Relaxed structures from a DFT study of Si on P's site at the Ga core of the 90° Shockley partial in GaP (F-43m)

They can include metastable forms and reference structures, such as a clean host or a free molecule. Learned potentials proposed many of the starting structures, and made any amorphous part.

The defect in the dipole's cell (Ga288P287Si, charge +1), relaxed in r2SCAN:
576
Lattice="18.8726 -18.9398 0.0166 21.1277 18.9398 -0.0294 0 0 15.4207" pbc="T T T"
P 10.564 -9.873 0.023
P 17.276 -9.854 0.006
Ga 19.505 -9.067 0.006
P 19.544 -6.704 0.009
P 26.16 -6.717 0.004
Ga 28.375 -5.96 0.024
Ga 8.275 -5.897 0.005
Ga 15.099 -5.902 0.004
Ga 21.772 -5.914 0.005
P 28.437 -3.593 0.018
P 8.176 -3.53 0.025
P 15.234 -3.538 0.004
P 21.897 -3.549 0.005
Ga 17.501 -2.756 0.008
Ga 24.126 -2.755 -0.003
P 3.342 -0.399 0.018
P 17.826 -0.404 0.005
Ga 7.608 0.465 0.043
P 34.082 2.713 -0.002
P 20.339 2.76 0.003
P 13.832 2.897 0.019
Ga 16.027 3.618 0.017
Ga 22.581 3.563 -0.003
P 22.686 5.922 0.001
P 29.433 5.86 0.032
P 16.083 5.958 0.016
Ga 11.688 6.737 -0.001
Ga 18.29 6.728 0.005
Ga 24.927 6.703 0.002
Ga 31.68 6.679 0
P 11.674 9.068 -0.001
P 18.301 9.079 0.006
P 24.959 9.069 -0.004
Ga 13.885 9.824 0.034
Ga 20.512 9.87 -0.005
Ga 27.196 9.861 0.004
P 20.468 12.231 -0.012
P 27.169 12.231 -0.014
Ga 16.052 12.949 -0.006
Ga 22.685 13.019 -0.019
Ga 29.416 3.473 0.087
P 13.853 12.167 0.072
Ga 30.658 -2.892 0.224
Ga 13.401 0.598 0.258
P 31.26 -0.599 0.746
Ga 11.19 0.593 1.382
P 33.327 -0.599 1.635
P 11.785 -3.445 1.811
P 16.327 -16.169 1.924
Ga 18.543 -15.368 1.927
P 18.429 -13.01 1.928
P 25.043 -12.968 1.914
Ga 13.914 -12.253 1.936
Ga 20.644 -12.219 1.929
P 13.911 -9.867 1.933
P 20.613 -9.86 1.929
P 27.219 -9.846 1.923
Ga 16.154 -9.068 1.937
Ga 22.826 -9.067 1.93
Ga 29.441 -9.129 1.938
Ga 9.444 -9.038 1.949
P 29.432 -6.798 1.94
P 16.196 -6.695 1.943
P 22.857 -6.71 1.931
P 9.454 -6.642 1.936
Ga 18.443 -5.913 1.938
Ga 25.073 -5.936 1.929
Ga 11.715 -5.836 1.882
P 25.166 -3.575 1.925
P 4.828 -3.53 1.938
P 18.573 -3.547 1.946
Ga 33.749 -2.92 1.929
Ga 27.379 -2.822 1.939
Ga 14.133 -2.706 1.913
Ga 20.821 -2.749 1.931
P 27.704 -0.463 1.87
P 21.141 -0.395 1.912
Ga 23.407 0.406 1.861
Ga 37.761 0.413 1.873
P 4.075 2.766 1.909
P 10.571 2.84 1.863
P 17.054 2.763 1.941
P 23.699 2.758 1.914
Ga 32.84 3.432 1.928
Ga 25.98 3.522 1.92
Ga 6.233 3.631 1.902
Ga 19.268 3.56 1.936
Ga 12.734 3.688 1.922
P 32.796 5.832 1.917
P 19.367 5.92 1.933
P 26.057 5.895 1.924
P 12.774 6.011 1.939
Ga 14.991 6.727 1.944
Ga 21.587 6.718 1.929
Ga 8.366 6.762 1.892
P 21.618 9.081 1.925
P 28.337 9.062 1.934
Ga 17.195 9.85 1.935
Ga 23.845 9.873 1.922
P 17.151 12.202 1.931
P 23.815 12.24 1.914
Ga 19.35 13.004 1.917
Ga 26.047 13.04 1.915
P 19.232 15.363 1.9
Ga 21.424 16.168 1.894
P 21.121 18.533 1.872
Ga 31.628 -6.051 2.043
Ga 7.068 -2.702 1.971
P 14.642 -0.385 1.993
Ga 4.453 0.411 1.954
Ga 16.841 0.4 1.962
Ga 28.313 6.672 1.963
P 14.99 9.067 1.956
P 6.743 -0.332 2.058
P 30.491 2.652 2.065
P 31.585 -3.713 2.173
Ga 29.857 0.365 2.376
P 11.342 -0.363 3.566
P 36.597 -0.414 3.74
Ga 26.598 0.384 3.749
Ga 34.3 0.386 3.706
P 12.817 -6.639 3.843
Ga 10.753 -2.662 3.781
P 3.294 -0.409 3.825
P 24.389 -0.41 3.826
Ga 1.067 0.405 3.816
P 34.054 2.734 3.831
P 13.757 2.768 3.83
P 7.289 2.893 3.831
Ga 22.595 3.558 3.847
Ga 36.301 3.554 3.816
Ga 9.479 3.677 3.791
P 9.471 6.01 3.805
Ga 24.94 6.713 3.85
P 24.979 9.087 3.847
P 20.458 12.216 3.844
P 27.221 12.287 3.841
Ga 22.672 13.008 3.838
P 22.548 15.369 3.822
Ga 18.119 16.169 3.817
P 19.648 -16.174 3.853
Ga 21.849 -15.372 3.855
P 15.07 -13.023 3.857
P 21.744 -13.017 3.855
Ga 17.302 -12.226 3.855
Ga 23.942 -12.216 3.853
P 10.562 -9.874 3.87
P 17.279 -9.862 3.859
P 23.907 -9.869 3.857
Ga 19.507 -9.073 3.858
Ga 26.113 -9.102 3.854
Ga 12.795 -9.032 3.856
P 26.116 -6.766 3.859
P 19.547 -6.711 3.861
Ga 28.336 -6.084 3.866
Ga 15.082 -5.877 3.87
Ga 21.772 -5.917 3.858
Ga 8.341 -5.785 3.867
P 28.328 -3.766 3.854
P 21.893 -3.556 3.857
P 34.836 -3.619 3.873
P 15.182 -3.504 3.885
P 8.36 -3.365 3.863
Ga 3.631 -2.773 3.85
Ga 24.118 -2.768 3.851
Ga 17.474 -2.741 3.873
P 17.828 -0.392 3.925
Ga 13.548 0.39 3.911
Ga 20.085 0.404 3.873
P 27.075 2.713 3.873
P 20.354 2.76 3.859
Ga 15.965 3.551 3.861
P 16.052 5.91 3.868
P 22.699 5.923 3.851
P 29.428 5.855 3.916
Ga 18.265 6.698 3.859
Ga 31.681 6.671 3.852
Ga 11.677 6.757 3.861
P 11.668 9.089 3.863
P 18.289 9.055 3.858
Ga 13.889 9.81 3.89
Ga 20.5 9.855 3.852
Ga 27.221 9.897 3.855
P 13.869 12.145 3.928
Ga 16.05 12.964 3.864
Ga 29.402 3.468 3.984
Ga 30.444 -2.919 4.103
Ga 7.734 0.585 4.063
P 29.876 -0.614 4.646
Ga 9.942 0.583 5.167
P 27.801 -0.605 5.515
P 33.423 -0.465 5.683
Ga 37.717 0.402 5.682
P 10.529 2.827 5.687
Ga 8.369 6.75 5.741
P 19.223 15.367 5.749
Ga 21.416 16.17 5.744
P 21.1 18.536 5.701
P 16.3 -16.177 5.776
Ga 18.523 -15.376 5.777
P 18.418 -13.017 5.786
P 25.039 -12.971 5.789
Ga 13.948 -12.213 5.787
Ga 20.635 -12.225 5.782
P 20.605 -9.866 5.788
P 27.221 -9.851 5.78
P 13.927 -9.84 5.781
Ga 16.167 -9.059 5.786
Ga 22.818 -9.075 5.785
Ga 29.437 -9.11 5.807
Ga 9.444 -9.041 5.796
P 29.431 -6.776 5.814
P 16.207 -6.693 5.787
P 22.845 -6.721 5.789
P 9.451 -6.646 5.791
Ga 25.061 -5.962 5.79
Ga 18.45 -5.913 5.789
Ga 11.705 -5.826 5.787
P 4.795 -3.561 5.769
P 18.581 -3.552 5.79
P 25.134 -3.61 5.788
P 11.757 -3.43 5.792
Ga 27.342 -2.913 5.765
Ga 20.827 -2.753 5.787
Ga 33.731 -2.83 5.786
Ga 7.019 -2.716 5.756
Ga 14.08 -2.687 5.835
P 6.466 -0.392 5.788
P 21.146 -0.4 5.799
Ga 4.281 0.401 5.78
Ga 16.688 0.405 5.849
Ga 23.38 0.416 5.774
P 4.062 2.77 5.768
P 17.03 2.757 5.793
P 23.682 2.766 5.784
Ga 19.258 3.548 5.783
Ga 25.947 3.549 5.776
Ga 32.924 3.539 5.799
Ga 6.233 3.626 5.767
Ga 12.731 3.585 5.757
P 12.758 5.937 5.771
P 19.36 5.911 5.785
P 26.046 5.914 5.785
P 32.846 5.903 5.775
Ga 14.969 6.7 5.795
Ga 21.584 6.706 5.779
Ga 28.299 6.696 5.818
P 14.981 9.046 5.813
P 21.613 9.069 5.778
P 28.332 9.077 5.79
Ga 17.189 9.83 5.785
Ga 23.84 9.857 5.774
P 17.153 12.181 5.781
P 23.803 12.222 5.764
Ga 19.345 13.004 5.768
Ga 26.031 13.017 5.764
Ga 31.637 -6.041 5.867
P 31.604 -3.7 5.95
P 30.688 2.701 5.924
P 14.394 -0.333 5.962
Ga 31.286 0.408 6.227
P 9.77 -0.375 7.378
Ga 10.392 -2.683 7.632
P 24.544 -0.409 7.637
P 36.74 -0.422 7.649
Ga 26.849 0.388 7.585
Ga 34.535 0.372 7.566
Ga 9.491 3.656 7.607
P 19.636 -16.174 7.707
Ga 21.835 -15.366 7.699
P 15.073 -13.013 7.717
P 21.746 -13.008 7.71
Ga 17.303 -12.218 7.716
Ga 23.941 -12.187 7.705
P 10.564 -9.872 7.722
P 17.276 -9.854 7.718
P 23.923 -9.84 7.714
Ga 19.505 -9.067 7.716
Ga 26.139 -9.074 7.711
Ga 12.799 -9.046 7.712
P 12.837 -6.664 7.7
P 19.544 -6.704 7.721
P 26.16 -6.72 7.719
Ga 28.375 -5.961 7.735
Ga 8.269 -5.893 7.721
Ga 15.097 -5.9 7.718
Ga 21.772 -5.914 7.718
P 28.438 -3.594 7.729
P 34.831 -3.646 7.7
P 8.164 -3.53 7.68
P 15.228 -3.538 7.719
P 21.896 -3.549 7.717
Ga 3.632 -2.781 7.704
Ga 17.495 -2.757 7.721
Ga 24.126 -2.755 7.709
P 3.247 -0.419 7.709
P 17.814 -0.404 7.739
Ga 1.014 0.4 7.692
Ga 7.571 0.42 7.664
Ga 20.053 0.404 7.711
P 27.112 2.732 7.677
P 34.081 2.712 7.709
P 7.338 2.791 7.667
P 20.336 2.758 7.716
P 13.818 2.884 7.711
Ga 16.013 3.609 7.718
Ga 22.578 3.561 7.709
Ga 36.305 3.565 7.691
P 22.684 5.92 7.711
P 29.433 5.86 7.741
P 9.466 5.986 7.661
P 16.075 5.95 7.723
Ga 11.68 6.725 7.69
Ga 18.283 6.721 7.713
Ga 24.925 6.701 7.714
Ga 31.681 6.68 7.703
P 11.671 9.059 7.704
P 18.295 9.073 7.715
P 24.957 9.066 7.707
Ga 13.881 9.819 7.74
Ga 20.506 9.863 7.705
Ga 27.194 9.858 7.718
P 20.46 12.223 7.697
P 27.164 12.227 7.698
Ga 16.05 12.946 7.704
Ga 22.675 13.009 7.692
P 22.545 15.371 7.671
Ga 18.122 16.149 7.683
Ga 29.417 3.473 7.797
P 13.852 12.163 7.781
Ga 30.659 -2.892 7.935
Ga 13.397 0.584 7.954
P 31.263 -0.6 8.457
Ga 11.145 0.629 8.968
P 33.329 -0.6 9.347
P 11.768 -3.398 9.526
P 10.576 2.86 9.51
P 16.323 -16.17 9.638
Ga 18.538 -15.367 9.639
P 18.427 -13.01 9.641
P 25.044 -12.981 9.623
Ga 13.912 -12.251 9.646
Ga 20.64 -12.217 9.637
P 13.908 -9.865 9.643
P 20.612 -9.86 9.641
P 27.223 -9.868 9.636
Ga 16.152 -9.068 9.648
Ga 22.825 -9.067 9.642
Ga 29.441 -9.137 9.643
Ga 9.446 -9.04 9.648
P 29.431 -6.804 9.65
P 9.45 -6.66 9.64
P 22.857 -6.711 9.643
Ga 18.44 -5.914 9.65
Ga 25.073 -5.937 9.641
Ga 11.693 -5.803 9.595
P 4.792 -3.552 9.626
P 25.167 -3.576 9.637
Ga 33.749 -2.922 9.641
Ga 27.38 -2.822 9.649
Ga 14.107 -2.712 9.624
Ga 20.818 -2.75 9.642
P 27.706 -0.463 9.579
P 6.588 -0.406 9.607
P 21.141 -0.397 9.627
Ga 4.324 0.421 9.611
Ga 23.407 0.405 9.573
Ga 37.751 0.411 9.595
P 4.065 2.779 9.613
P 17.039 2.761 9.649
P 23.698 2.756 9.626
Ga 32.839 3.434 9.638
Ga 25.979 3.521 9.63
Ga 6.238 3.618 9.56
Ga 19.258 3.556 9.646
Ga 12.741 3.697 9.609
P 32.794 5.835 9.626
P 19.36 5.915 9.642
P 26.055 5.893 9.635
P 12.771 6.015 9.639
Ga 8.375 6.734 9.593
Ga 14.99 6.728 9.649
Ga 21.581 6.712 9.639
P 21.611 9.073 9.635
P 28.336 9.059 9.645
Ga 17.193 9.849 9.645
Ga 23.837 9.863 9.634
P 17.149 12.201 9.641
P 23.804 12.227 9.623
Ga 19.348 13.001 9.628
Ga 26.035 13.022 9.633
P 19.231 15.361 9.612
Ga 21.424 16.164 9.605
P 21.106 18.529 9.602
P 16.194 -6.695 9.656
P 18.57 -3.549 9.658
Ga 7.042 -2.779 9.667
P 14.587 -0.385 9.726
Ga 16.803 0.402 9.691
Ga 28.312 6.672 9.672
P 14.988 9.067 9.664
Ga 31.627 -6.054 9.752
P 30.491 2.653 9.776
P 31.585 -3.716 9.884
Ga 29.859 0.366 10.086
P 11.159 -0.307 11.291
Ga 34.298 0.387 11.421
P 12.81 -6.631 11.546
Ga 10.673 -2.654 11.502
P 24.392 -0.41 11.535
P 36.594 -0.415 11.462
Ga 1.067 0.404 11.541
Ga 26.6 0.384 11.458
P 34.052 2.736 11.543
P 13.742 2.792 11.538
P 7.314 2.9 11.534
Ga 9.544 3.62 11.46
Ga 36.299 3.554 11.529
P 9.471 5.964 11.521
P 27.219 12.261 11.549
Ga 22.673 13.007 11.548
P 22.554 15.37 11.534
Ga 18.122 16.168 11.531
P 19.65 -16.174 11.564
Ga 21.846 -15.362 11.563
P 15.068 -13.023 11.568
P 21.743 -13.011 11.566
Ga 17.3 -12.226 11.567
Ga 23.944 -12.221 11.56
P 10.559 -9.873 11.579
P 17.277 -9.863 11.57
P 23.91 -9.873 11.567
Ga 19.505 -9.074 11.569
Ga 26.118 -9.11 11.562
Ga 12.788 -9.026 11.563
P 26.118 -6.772 11.569
P 19.547 -6.712 11.571
Ga 28.337 -6.087 11.576
Ga 15.075 -5.875 11.581
Ga 21.771 -5.917 11.568
Ga 8.34 -5.784 11.573
P 28.329 -3.768 11.564
P 21.893 -3.556 11.566
P 34.838 -3.621 11.585
P 15.176 -3.503 11.594
Si 8.352 -3.376 11.56
Ga 3.644 -2.784 11.562
Ga 24.118 -2.767 11.56
Ga 17.467 -2.743 11.582
P 3.301 -0.412 11.552
P 17.816 -0.393 11.636
Ga 13.469 0.428 11.617
Ga 20.077 0.402 11.582
Ga 7.194 0.609 11.559
P 27.075 2.713 11.583
P 20.347 2.758 11.568
Ga 15.966 3.557 11.572
Ga 22.59 3.554 11.557
P 16.05 5.916 11.577
P 22.694 5.918 11.561
P 29.427 5.855 11.627
Ga 11.675 6.747 11.564
Ga 18.266 6.699 11.569
Ga 24.934 6.705 11.56
Ga 31.68 6.674 11.562
P 11.663 9.08 11.572
P 18.288 9.056 11.568
P 24.97 9.075 11.557
Ga 13.887 9.805 11.599
Ga 20.5 9.855 11.563
Ga 27.209 9.887 11.565
P 13.867 12.141 11.638
P 20.458 12.217 11.555
Ga 16.049 12.961 11.575
Ga 29.402 3.469 11.694
Ga 30.444 -2.921 11.814
P 29.876 -0.614 12.355
P 27.801 -0.606 13.225
Ga 10.496 0.626 13.28
P 33.419 -0.466 13.395
Ga 37.726 0.403 13.4
P 21.117 18.538 13.429
P 16.304 -16.176 13.487
Ga 18.528 -15.376 13.49
P 18.419 -13.017 13.496
P 25.048 -12.974 13.497
Ga 13.946 -12.213 13.496
Ga 20.635 -12.225 13.497
P 20.605 -9.866 13.498
P 27.226 -9.86 13.489
P 13.925 -9.841 13.487
Ga 16.165 -9.059 13.496
Ga 22.818 -9.075 13.493
Ga 29.439 -9.112 13.518
Ga 9.446 -9.047 13.515
P 29.431 -6.778 13.524
P 9.45 -6.668 13.502
P 16.206 -6.695 13.494
P 22.845 -6.721 13.497
Ga 25.061 -5.962 13.496
Ga 18.45 -5.914 13.498
Ga 11.696 -5.829 13.492
P 4.804 -3.55 13.498
P 18.581 -3.554 13.497
P 25.133 -3.609 13.496
P 11.773 -3.428 13.484
Ga 27.342 -2.913 13.474
Ga 7.052 -2.766 13.459
Ga 20.826 -2.754 13.495
Ga 33.731 -2.83 13.497
Ga 14.078 -2.687 13.547
P 6.585 -0.39 13.533
P 21.151 -0.402 13.501
Ga 4.33 0.425 13.484
Ga 23.383 0.415 13.48
P 4.075 2.783 13.474
P 17.025 2.761 13.504
P 23.682 2.765 13.492
P 10.564 2.915 13.452
Ga 19.256 3.549 13.493
Ga 25.947 3.549 13.486
Ga 32.921 3.541 13.51
Ga 6.246 3.626 13.508
Ga 12.798 3.641 13.489
P 19.36 5.913 13.496
P 26.045 5.912 13.495
P 32.844 5.906 13.488
P 12.768 5.975 13.489
Ga 8.38 6.738 13.457
Ga 14.986 6.716 13.509
Ga 21.584 6.707 13.489
Ga 28.298 6.695 13.529
P 14.986 9.058 13.525
P 21.614 9.071 13.488
P 28.331 9.073 13.499
Ga 17.195 9.837 13.496
Ga 23.842 9.86 13.483
P 17.157 12.187 13.492
P 23.809 12.227 13.475
Ga 19.35 13.008 13.48
Ga 26.041 13.021 13.463
P 19.233 15.372 13.462
Ga 21.43 16.172 13.46
Ga 31.637 -6.042 13.578
Ga 16.67 0.41 13.552
P 30.686 2.702 13.635
P 31.603 -3.701 13.66
P 14.357 -0.32 13.657
Ga 31.283 0.409 13.938
P 9.796 -0.42 15.222
Ga 10.425 -2.751 15.343
P 24.544 -0.409 15.346
Ga 26.849 0.387 15.296
Ga 34.534 0.373 15.275
P 19.648 -16.174 15.416
Ga 21.847 -15.369 15.425
P 15.073 -13.012 15.426
P 21.751 -13.01 15.421
Ga 17.303 -12.218 15.427
Ga 23.944 -12.186 15.419
P 23.924 -9.839 15.419
Ga 12.801 -9.054 15.421
Ga 26.139 -9.07 15.416
P 12.842 -6.676 15.4
P 34.832 -3.644 15.41
Ga 3.656 -2.769 15.42
P 36.738 -0.422 15.358
Ga 1.073 0.403 15.401
Ga 20.062 0.406 15.409
P 27.112 2.732 15.388
P 7.35 2.82 15.411
Ga 36.307 3.566 15.401
Ga 9.506 3.677 15.407
P 9.473 6.003 15.389
P 22.564 15.383 15.393
Ga 18.124 16.15 15.393
